First-principles data

Within ωB97M-V//ωB97X-D3(BJ), gaseous InCl3(OH2) (name: aquatrichloroindium) is found to have an In-centred 5s character of the orbital holding the additional electron in the fragmented anion of 41 %, a Cl-centred 3p character of the orbital holding the additional electron in the fragmented anion of 32 %, an In-centred 5p character of the orbital holding the additional electron in the fragmented anion of 20 %, a contribution from outside the free atoms' occupied shells to the added electron's orbital in the fragmented anion of 6 % and a spatial extent (rms radius) of the excess-electron orbital in the fragmented anion of 2.1 angstrom. gaseous InF3(NCMe) (name: (acetonitrile)trifluoroindium) was studied in ωB97M-V//ωB97X-D3(BJ), where its In-centred 5s character of the orbital holding the additional electron in the fragmented anion equals 49 %, its In-centred 5p character of the orbital holding the additional electron in the fragmented anion equals 22 %, its F-centred 2p character of the orbital holding the additional electron in the fragmented anion equals 22 %, its contribution from outside the free atoms' occupied shells to the added electron's orbital in the fragmented anion equals 6 % and its spatial extent (rms radius) of the excess-electron orbital in the fragmented anion equals 1.8 angstrom.